Relaxed structures from a DFT study of an O vacancy near the interface of orthorhombic HfO2(100) on amorphous SiO2

They can include metastable forms and reference structures, such as a clean host or a free molecule. Learned potentials proposed many of the starting structures, and made any amorphous part.

A periodic cell (Hf100O347Si74, charge +1, net moment 1 μB), relaxed in HSE06:
521
Lattice="11.312 11.2991 0 -11.2096 11.2991 0 0 0 25.829" pbc="T T T"
O -1.618 7.981 0.011
O -0.096 10.23 0.039
O -1.571 19.281 0.02
O -0.045 21.532 0.035
O 6.763 12.385 0.148
O 2.868 6.021 0.177
O 4.941 7.65 0.22
O -6.329 7.651 0.217
O -4.497 12.386 0.152
O 2.918 17.317 0.166
O 0.332 6.768 0.328
O -4.026 8.848 0.265
O 7.237 8.851 0.278
O -1.938 13.217 0.3
O 9.321 13.216 0.293
O 0.379 18.066 0.334
O -8.814 10.926 0.385
O 2.447 10.925 0.386
O -6.327 15.464 0.444
O 4.913 15.45 0.431
Hf -2.188 4.121 0.95
Hf 1.079 4.957 0.942
Hf -8.804 13.142 0.941
Hf 2.452 13.143 0.94
Hf 1.135 16.258 0.942
Hf -2.135 15.419 0.955
Hf -7.716 9.297 1.079
Hf 3.551 9.303 1.081
Hf -0.012 8.579 1.185
Hf 0.046 19.882 1.185
Hf 4.616 5.894 1.295
Hf -4.454 10.689 1.252
Hf 6.806 10.696 1.257
Hf 4.668 17.183 1.284
Hf -3.067 7.385 1.401
Hf -0.787 11.913 1.431
Hf 10.48 11.921 1.426
Hf -5.324 14.098 1.362
Hf 5.93 14.098 1.356
Hf -3.012 18.692 1.42
O -0.397 3.703 1.846
O -2.505 10.712 1.752
O 8.759 10.715 1.755
O -6.985 12.917 1.793
O 4.273 12.905 1.786
O -4.71 6.192 1.879
O 1.855 8.437 1.896
O -0.347 15.012 1.853
O -4.677 17.531 1.945
O 1.905 19.732 1.899
O 0.946 1.105 2.447
O 2.019 3.405 2.432
O -5.94 10.064 2.401
O 5.32 10.06 2.404
O 0.993 12.4 2.45
O -3.538 14.637 2.432
O 7.722 14.628 2.421
O 2.064 14.702 2.428
O -2.406 5.596 2.574
O -7.105 7.89 2.64
O -1.371 7.908 2.553
O 4.163 7.88 2.642
O -2.362 16.902 2.59
O -1.314 19.215 2.561
O 3.238 5.577 2.688
O -0.266 10.196 2.67
O -4.742 12.322 2.723
O 6.515 12.32 2.72
O 3.276 16.876 2.667
O -0.205 21.503 2.663
O 0.729 6.121 2.946
O -3.778 8.641 2.988
O 7.489 8.652 3.005
O -8.238 10.693 3.019
O 3.02 10.684 3.023
O 5.346 15.293 3.04
O 0.778 17.42 2.95
O -1.49 1.626 3.112
O -1.441 12.928 3.112
O -5.905 15.298 3.056
Hf 0.263 2.845 3.606
Hf -4.231 5.1 3.639
Hf 2.409 7.313 3.59
Hf -6.611 11.813 3.596
Hf 4.643 11.819 3.594
Hf 0.314 14.142 3.605
Hf 2.477 18.603 3.608
Hf -2.02 9.661 3.706
Hf 9.248 9.687 3.693
Hf -4.176 16.399 3.655
Hf 3.425 4.046 4.01
Hf -0.994 6.28 4.009
Hf -5.623 8.561 3.958
Hf 5.639 8.566 3.963
Hf -9.993 10.848 3.97
Hf 1.26 10.841 3.971
Hf -3.286 13.109 4.016
Hf 7.972 13.115 4.012
Hf 3.471 15.362 4.011
Hf -0.927 17.576 4.006
O -0.953 4.226 4.523
O -5.455 6.505 4.482
O 1.244 8.754 4.5
O -3.183 11.064 4.531
O 8.07 11.065 4.53
O -7.715 13.265 4.469
O 3.531 13.268 4.46
O -0.914 15.529 4.524
O 1.312 20.061 4.501
O 5.847 6.509 4.61
O 0.518 1.294 5.016
O -1.723 8.076 5.045
O -6.207 10.322 5.015
O 5.052 10.317 5.012
O 0.563 12.587 5.015
O -1.671 19.395 5.044
O 2.746 5.816 5.129
O -3.933 14.862 5.063
O 7.325 14.861 5.053
O 2.79 17.11 5.115
O 1.68 3.542 5.214
O -2.823 5.808 5.196
O -7.33 8.056 5.238
O 3.9 8.062 5.206
O -0.585 10.34 5.245
O 1.713 14.844 5.213
O -2.777 17.12 5.224
O -0.526 21.647 5.239
O -5.044 12.6 5.312
O 6.201 12.6 5.299
O 0.174 6.511 5.722
O -4.332 8.798 5.677
O 6.916 8.799 5.687
O -8.8 11.049 5.715
O 2.457 11.05 5.711
O -6.547 15.568 5.726
O 4.702 15.552 5.719
O 0.225 17.826 5.72
O -2.074 13.334 5.756
O 9.176 13.323 5.753
Hf 4.465 6.333 6.231
Hf 0.074 8.597 6.25
Hf 0.153 19.913 6.248
Hf -2.2 4.073 6.277
Hf -4.431 10.853 6.267
Hf 6.824 10.865 6.265
Hf -8.915 13.091 6.268
Hf 2.344 13.099 6.258
Hf -2.152 15.368 6.277
Hf 4.606 17.625 6.264
Hf -3.044 18.76 6.539
Hf -3.177 7.397 6.58
Hf -7.615 9.644 6.601
Hf 3.634 9.647 6.59
Hf -0.887 11.924 6.595
Hf 10.372 11.929 6.595
Hf 5.88 14.17 6.649
Hf 1.331 5.103 6.658
Hf -5.375 14.17 6.657
Hf 1.407 16.424 6.651
O -4.862 6.205 7.106
O 1.926 8.51 7.12
O 1.974 19.827 7.131
O -0.372 3.953 7.168
O -2.619 10.793 7.166
O 8.642 10.773 7.153
O 4.158 13.035 7.181
O -7.097 13.05 7.191
O -0.348 15.317 7.19
O 0.826 1.131 7.58
O -1.397 7.928 7.625
O -5.864 10.207 7.638
O 5.391 10.198 7.634
O 0.878 12.439 7.577
O -1.318 19.222 7.616
O 3.126 5.627 7.681
O -3.595 14.727 7.72
O 7.656 14.723 7.702
O 3.192 16.944 7.679
O -2.516 5.662 7.813
O -6.994 7.945 7.835
O 4.298 7.904 7.777
O -0.257 10.17 7.792
O -2.627 17.042 7.812
O -0.214 21.473 7.797
O 1.973 3.369 7.916
O 6.547 12.448 7.934
O 2.02 14.684 7.901
O -4.712 12.459 7.952
O 0.763 6.239 8.34
O -3.757 8.528 8.322
O 7.506 8.507 8.285
O 0.813 17.544 8.343
O -1.525 1.729 8.412
O -8.19 10.784 8.36
O 3.07 10.762 8.354
O -1.465 13.033 8.413
O 5.287 15.238 8.411
O -5.969 15.259 8.406
Hf 2.5 7.396 8.846
Hf 0.175 2.859 8.931
Hf -4.34 5.192 8.888
Hf -2.061 9.689 8.854
Hf 9.192 9.699 8.857
Hf -6.484 11.931 8.94
Hf 4.773 11.934 8.932
Hf 0.234 14.167 8.928
Hf 2.554 18.698 8.863
Hf -4.284 16.423 8.976
Hf -10.038 10.777 9.132
Hf 1.221 10.779 9.132
Hf -1.094 6.389 9.168
Hf 5.693 8.669 9.245
Hf -1.055 17.672 9.157
Hf 3.402 4.007 9.331
Hf -5.576 8.664 9.274
Hf -3.295 13.183 9.336
Hf 7.948 13.211 9.326
Hf 3.463 15.317 9.326
O 5.694 6.562 9.588
O 1.211 8.723 9.633
O 1.263 20.03 9.64
O -5.583 6.57 9.671
O -0.984 4.323 9.815
O -0.966 15.616 9.798
O -3.013 11.202 9.943
O 8.232 11.207 9.923
O -7.685 13.248 9.979
O 3.56 13.247 9.959
O 0.628 1.209 10.092
O 0.68 12.515 10.085
O 2.72 5.803 10.227
O -1.696 8.13 10.213
O -6.115 10.425 10.229
O 5.141 10.422 10.22
O 2.773 17.108 10.236
O -1.649 19.416 10.191
O -0.588 10.332 10.331
O -0.55 21.628 10.33
O -2.88 5.943 10.372
O -3.93 14.975 10.405
O 7.324 14.993 10.386
O -2.823 17.224 10.397
O -7.389 8.159 10.505
O 3.884 8.151 10.455
O 1.604 3.52 10.601
O -5.046 12.737 10.603
O 6.204 12.742 10.58
O 1.639 14.828 10.591
O -4.287 8.912 10.943
O 6.984 8.912 10.906
O 0.003 6.534 10.997
O -6.55 15.596 11.014
O 4.682 15.581 11.028
O 0.041 17.823 10.983
O -2.153 2.19 11.127
O -9.003 10.807 11.098
O 2.256 10.812 11.086
O -2.096 13.487 11.143
Hf 4.433 6.377 11.393
Hf 0.13 8.624 11.412
Hf 4.499 17.673 11.415
Hf 0.174 19.919 11.407
Hf -2.255 4.252 11.473
Hf -9.046 12.838 11.495
Hf 2.216 12.845 11.485
Hf -2.189 15.542 11.5
Hf 6.709 10.918 11.628
Hf -4.555 10.91 11.651
Hf -1.257 11.693 11.659
Hf 10.005 11.7 11.653
Hf 1.23 5.246 11.831
Hf -3.054 7.527 11.82
Hf 1.289 16.554 11.829
Hf -3.002 18.829 11.809
O -4.898 6.329 12.135
O 6.355 6.351 12.096
Hf -5.328 14.321 12.098
Hf 5.943 14.335 12.08
O 1.836 8.199 12.247
Hf -7.924 9.455 12.282
Hf 3.345 9.473 12.273
O 1.865 19.488 12.26
O -0.445 3.973 12.493
O 8.438 11.03 12.545
O -0.385 15.27 12.492
O 0.284 1.472 12.593
O -2.823 11.034 12.562
O 0.341 12.77 12.589
O 3.022 5.781 12.792
O 3.066 17.08 12.806
O -1.342 19.449 12.849
O -1.387 8.15 12.856
O -0.293 10.274 12.903
O -7.743 12.297 12.933
O 3.526 12.288 12.914
O -0.246 21.573 12.899
O -2.5 5.779 12.955
O -6.101 10.346 13.048
O 5.175 10.349 13.038
O -2.459 17.082 12.966
O -6.653 7.71 13.132
O 4.599 7.724 13.098
O -5.131 12.547 13.109
O 6.138 12.552 13.082
O 1.892 3.267 13.239
O 1.953 14.563 13.229
O -3.763 15.087 13.194
O 7.508 15.083 13.192
Si 0.281 2.861 13.397
Si 0.344 14.156 13.395
Si -5.174 7.195 13.546
Si 6.076 7.209 13.515
O -3.987 8.236 13.52
O 7.265 8.246 13.498
O -6.684 14.702 13.55
O 4.589 14.698 13.554
O 0.818 5.835 13.744
Si 4.841 11.803 13.739
O 0.86 17.125 13.747
Si -6.434 11.797 13.755
Si -0.939 9.243 13.993
Si -0.894 20.544 13.989
Si -3.46 5.131 14.116
O -8.547 9.829 14.145
O 2.722 9.842 14.134
Si -3.427 16.438 14.118
Si 2.297 6.106 14.285
Si 2.336 17.395 14.295
Si 3.157 3.491 14.36
Si 3.218 14.787 14.356
O -4.797 5.978 14.588
O -4.772 17.287 14.558
O 0.336 8.685 14.792
O -0.208 13.969 14.848
O 0.374 19.984 14.798
O -0.267 2.671 14.852
O 2.897 4.871 15.143
O 2.575 7.422 15.147
Si 1.905 8.902 15.143
O -2.063 9.585 15.101
O 9.187 9.583 15.095
O 2.942 16.159 15.149
O 2.605 18.71 15.163
Si 1.943 20.192 15.153
O -6.463 11.962 15.379
O 4.813 11.966 15.363
O -8.367 13.63 15.445
O 2.899 13.621 15.434
O -2.575 4.972 15.451
O -2.56 16.281 15.462
O -10.831 11.59 15.961
O 0.435 11.59 15.962
Si -0.241 1.756 16.182
Si -0.186 13.055 16.18
Si -7.126 13.116 16.34
Si 4.142 13.111 16.33
O -1.773 7.341 16.415
O -1.729 18.64 16.415
O -6.188 14.448 16.496
O 5.073 14.447 16.491
Si -2.06 8.929 16.599
O -1.739 12.855 16.574
O 9.519 12.854 16.579
Si -2.018 20.23 16.595
Si -1.878 5.759 16.696
O 1.83 9.511 16.658
Si -1.836 17.059 16.698
O 1.866 20.803 16.667
O -0.485 5.006 17.035
O -0.444 16.297 17.017
Si 0.595 10.446 17.122
Si 0.635 21.746 17.124
O 0.54 2.621 17.298
O 0.594 13.922 17.297
O -3.753 14.374 17.257
O 7.507 14.377 17.258
O -3.48 9.146 17.401
O 7.77 9.143 17.394
O -0.809 9.643 17.363
O -0.774 20.949 17.364
Si -5.206 14.886 17.703
Si 6.052 14.887 17.699
O -7.546 12.686 17.848
O 3.722 12.676 17.837
Si -2.566 13.464 17.816
Si 8.694 13.467 17.819
Si -0.227 3.8 18.099
O -2.667 5.563 18.074
Si -0.181 15.101 18.092
O -5.142 16.459 18.106
O 6.111 16.46 18.102
O -2.606 16.863 18.086
O -10.338 11.264 18.481
O 0.934 11.26 18.481
O -1.585 3.092 18.665
O -3.213 12.259 18.657
O 8.047 12.261 18.66
O -1.533 14.388 18.663
Si -4.204 8.907 18.862
Si 7.059 8.907 18.861
Si -3.963 5.804 18.966
O -5.678 14.064 19.006
O 5.579 14.063 19.001
Si -3.906 17.103 18.973
O -5.818 9.054 19.151
O 5.448 9.057 19.157
O 0.648 4.303 19.331
O -3.981 7.373 19.258
O 7.282 7.373 19.259
Si -6.973 13.154 19.31
Si 4.285 13.152 19.302
O 0.688 15.618 19.322
O 1.249 6.876 19.666
O 1.295 18.186 19.669
O -3.49 9.935 19.885
O 7.788 9.93 19.878
Si 0.329 10.915 19.938
Si -2.795 11.385 19.943
Si 8.466 11.387 19.945
Si 0.379 22.224 19.943
O -1.217 11.253 19.984
O 10.046 11.276 20.004
O 0.523 9.338 20.074
O -6.5 11.854 20.114
O 4.757 11.856 20.114
O 0.566 20.646 20.082
O 3.319 13.963 20.339
O -3.831 5.063 20.387
Si 1.147 5.415 20.354
O -8.202 8.709 20.373
O 3.066 8.699 20.369
O -7.932 13.963 20.353
O -3.771 16.363 20.394
Si 1.187 16.722 20.352
Si 1.534 8.206 20.547
Si -6.596 8.779 20.569
Si 4.669 8.779 20.574
Si 1.578 19.514 20.553
O 2.621 5.094 20.893
O 2.66 16.391 20.89
O 1.023 11.742 21.12
O -10.221 11.75 21.116
O -6.143 15.649 21.191
O 5.107 15.647 21.184
O -6.093 7.434 21.32
O 5.178 7.437 21.328
O -3.212 12.192 21.253
O 8.027 12.184 21.253
Si 3.554 3.901 21.397
Si 3.594 15.197 21.388
O 0.183 5.498 21.657
O -6.226 9.911 21.671
O 5.03 9.914 21.675
Si -6.527 11.484 21.691
Si 4.725 11.486 21.692
Si -4.643 15.918 21.672
Si 6.607 15.916 21.665
O 0.221 16.805 21.654
O 1.08 7.912 22.078
O 1.122 19.216 22.082
O -3.994 14.564 22.241
O 7.256 14.563 22.234
O -7.947 11.76 22.348
O 3.301 11.762 22.341
Si -3.97 12.97 22.406
Si 7.278 12.97 22.406
Si -9.52 11.966 22.536
Si 1.728 11.963 22.536
O -5.456 12.356 22.524
O 5.791 12.36 22.531
O -4.791 5.767 22.806
Si 0.454 6.603 22.814
O -4.728 17.069 22.812
Si 0.492 17.906 22.816
Si -5.817 7.022 22.863
Si 5.454 7.023 22.87
O 3.354 3.669 22.994
O 3.393 14.961 22.985
O 1.38 2.135 23.143
O 1.417 13.43 23.142
O 4.08 6.696 23.641
O -10.017 10.885 23.648
O 4.12 17.999 23.632
O -0.906 6.76 23.665
O -5.101 8.216 23.721
O 6.169 8.219 23.727
O 1.24 10.881 23.651
O -0.866 18.059 23.672
O -3.124 12.717 23.768
O 8.131 12.72 23.763
O 1.609 6.208 23.858
O 1.648 17.506 23.857
Si 2.505 2.849 24.106
Si 2.546 14.146 24.101
Si 2.86 18.254 24.645
Si 2.818 6.955 24.651
O -7.896 13.049 24.946
O 3.354 13.046 24.942
O 2.651 8.479 25.158
Si -5.396 8.68 25.22
Si 5.872 8.681 25.226
Si -10.112 11.072 25.23
Si 1.147 11.07 25.233
O 2.689 19.777 25.156
Si -1.119 6.435 25.251
Si -3.305 13.229 25.258
Si 7.953 13.231 25.254
Si -1.076 17.736 25.259
O 1.873 3.577 25.473
O -0.63 4.787 25.506
O 1.914 14.876 25.468
O -0.588 16.088 25.508
O -6.063 10.103 25.615
O 5.201 10.104 25.619
O -3.796 14.725 25.626
O 7.461 14.726 25.622
O 0.589 1.237 25.755
O -2.661 5.892 25.805
O 0.636 12.533 25.759
O -2.62 17.195 25.826
